DFT results

According to r2SCAN, NC grafted onto the Si-polar (111) surface of 3C-SiC strained by −2.3% has an E_vac − E_VBM of 10.2 eV and an electron affinity χ of 8.62 eV.

At the hybrid DFT (HSE06) level, ⅔ H + ⅓ I on Si(111) at −1.9% strain shows an E_vac − E_VBM of 5.21 eV and an electron affinity χ of 4.29 eV.